DFT-HSE06 predicts that Cs₃RbC₄N₄ in No. 42 has an average distance d_avg from Cs to the 8 nearest atoms of 3.422 Å.
DFT-r2SCAN predicts that Cs₂KAg₃C₆ in No. 12 has an average distance d_avg from Cs to the 8 nearest atoms of 3.396 Å and an average distance d_avg from K to the 8 nearest atoms of 3.227 Å.
DFT-r2SCAN predicts that CsTlHgS₂ in No. 13 has an average distance d_avg from Cs to the 8 nearest atoms of 3.750 Å.
DFT-r2SCAN gives CsK2Ag3C6 in C2/m an average distance d_avg from Cs to the 8 nearest atoms of 3.306 Å and an average distance d_avg from K to the 8 nearest atoms of 3.181 Å.